Simulation summary

Within ωB97X-D3(BJ), gaseous Hf(SiCl3)(NMe2)3⁻ (doublet, anion of: tris(dimethylamido)(trichlorosilyl)hafnium) is found to have a Hirshfeld charge on the Hf atom of 0.51 e, a Hirshfeld charge on the trichlorosilyl ligand of -0.68 e, a least positive Hirshfeld charge on one dimethylamido ligand of -0.32 e, a most positive Hirshfeld charge on one dimethylamido ligand of -0.23 e, a Hirshfeld spin population on the Hf atom of 0.53 and a Hirshfeld spin population on the trichlorosilyl ligand of 0.34.